Computed values

Within GW (G0W0@PBEsol), hexagonal Ge2Bi2Te5 [P-3m1, #164] (-0.8% biaxial strain in the (0001) plane) is found to have a calculated smallest valence-to-conduction band gap at the same k-point of 0.926 eV.

Within PBE0-1/3, C8H6Te2 [P21/c] (at 0.5 GPa) is found to have a calculated smallest valence-to-conduction band gap at the same k-point of 3.886 eV.

Within DFT-HSE06, Cu2SiSe3 [Cc, #9] (+4.5% biaxial strain in the (100) plane) is found to have a calculated smallest valence-to-conduction band gap at the same k-point of 1.091 eV and an optical transition energy (median) of 4.291 eV.

Within vdW-DF-cx, HgZn4S2Se3 [R3m] is found to have a calculated smallest valence-to-conduction band gap at the same k-point of 0.892 eV.

C7H8O2Te [P-1, #2] (at 4 GPa) was studied in HSE06+D3(BJ), where its calculated smallest valence-to-conduction band gap at the same k-point equals 2.337 eV and its orientationally averaged effective hole mass (harmonic average) equals 1.315 m₀.

Within TASK, Ca3HfTiO7 [I4mm, #107] (at 16 GPa) is found to have a calculated smallest valence-to-conduction band gap at the same k-point of 3.076 eV.

AlGaS2 [Cm, #8] (on the lattice of AlGaSe2) was studied in vdW-DF2, where its calculated smallest valence-to-conduction band gap at the same k-point equals 1.564 eV.

Within r2SCANh, Nb3TeI7 [P3m1] (+0.8% uniaxial strain along [11-20]) is found to have a calculated smallest valence-to-conduction band gap at the same k-point of 1.177 eV.